First-principles data

[r²SCAN+rVV10] triclinic C5H5AgClN5O4 (P-1): electron band mass = 9.20 m0
[r²SCAN+rVV10] orthorhombic Tl2Cu2TiTe4 (C222): electron band mass = 0.60 m0
[r2SCAN] rhombohedral BP (boron monophosphide) (R-3m): electron band mass = 0.34 m0; vs measured: BP (zincblende, F-43m): electron mass = 0.67 m_e (300 K)
[r2SCAN] monoclinic Cs2IF7 (C2/c): electron band mass = 5.40 m0
[r²SCAN+rVV10] monoclinic HfTe2S6 (C2/m): electron band mass = 0.43 m0
[r2SCAN] FrSc(SeO4)2 (P-3): electron band mass = 2.10 m0
[r2SCAN] monoclinic ordered Cd0.5Zn0.5O (Cm): electron band mass = 0.13 m0
[r2SCAN] monoclinic NaNbF5 (C2/c): electron band mass = 7.40 m0